Simulation summary

Calculations on a Ga atom (bonded to 5 O at 1.84 to 2.13 Å) in amorphous InGaZnO4 of low density (5.24 g/cm³) (defect-free, quenched sample 2) with r2SCAN with semicore states (remark: such values missed their lab check; a learned potential made the glass) yield a ⁷¹Ga C_Q of -21.3 MHz.